Simulation summary

At the r2SCAN meta-GGA level, Y6As3TeS2 in C2/m shows a unit cell dimension a of 17.83 angstrom, a cell parameter along the b axis of 4.091 angstrom and a unit cell dimension c of 8.220 angstrom. At the r2SCAN meta-GGA level, Mg2IrCu3 in R-3m shows a unit cell dimension a of 4.820 angstrom and a unit cell dimension c of 12.94 angstrom.